1. MgRuO4 [P2/c]: DFT-r2SCAN total magnetic moment per atom 0.00 μB/atom
2. SrCu3Se3 [R-3]: DFT-r2SCAN total magnetic moment per atom 0.00 μB/atom
3. rock salt thorium monosulphide: DFT-r2SCAN total magnetic moment per atom 0.00 μB/atom
4. Cu6CdO8 [Fm-3m]: DFT-r2SCAN (remark: the magnetic order is undecided) total magnetic moment per atom 0.12 μB/atom
5. BaCa(CO3)2 [P21/m]: DFT-r2SCAN total magnetic moment per atom 0.00 μB/atom
6. Er2RhAl4Ge2 [I4/mmm]: DFT-r2SCAN (remark: 4f moments left out) total magnetic moment per atom 0.00 μB/atom
7. YAgW2O8 [C2/m]: DFT-r2SCAN total magnetic moment per atom 0.00 μB/atom
8. indium sesquitelluride [Imm2]: r2SCAN+rVV10 total magnetic moment per atom 0.00 μB/atom
9. LiGe2N3 [Cmc21]: r2SCAN+rVV10 total magnetic moment per atom 0.00 μB/atom
10. pyrochlore scandium pyrosilicate [Fd-3m]: DFT-r2SCAN total magnetic moment per atom 0.00 μB/atom
11. Ag8Cd4HfSi3Te8Se8 [C2]: r2SCAN+rVV10 total magnetic moment per atom 0.00 μB/atom
12. Mn2Co3Si [Cmmm]: DFT-r2SCAN total magnetic moment per atom 1.52 μB/atom
13. Ca24Ti3SnO32 [Pm-3m]: r2SCANh total magnetic moment per atom 0.00 μB/atom
14. cubic perovskite cesium calcium tribromide [Pm-3m]: r2SCAN+rVV10 total magnetic moment per atom 0.00 μB/atom
15. Ba3Zr2S7 [I4/mmm]: DFT-r2SCAN total magnetic moment per atom 0.00 μB/atom
16. CdZn15Ge16P32 [I-4]: DFT-r2SCAN total magnetic moment per atom 0.00 μB/atom
17. AgPN2 [I-42d]: DFT-r2SCAN total magnetic moment per atom 0.00 μB/atom
18. SrRh6Si3As [P-6m2]: DFT-r2SCAN total magnetic moment per atom 0.00 μB/atom
19. lithium zinc vanadate [R3]: r2SCAN+U total magnetic moment per atom 0.00 μB/atom
20. Nb4AlC2 [P63/mmc]: DFT-PBEsol total magnetic moment per atom 0.00 μB/atom
21. CsIrP [P4/nmm]: vdW-DF3-opt2 total magnetic moment per atom 0.00 μB/atom
22. Mg18Hg17MnS36 [C2]: r2SCANh (remark: the magnetic order is undecided) total magnetic moment per atom 0.07 μB/atom
23. Sc3GaN2 [P63/mmc]: r2SCANh total magnetic moment per atom 0.00 μB/atom
24. zirconium orthogermanate [I41/a]: HSEsol total magnetic moment per atom 0.00 μB/atom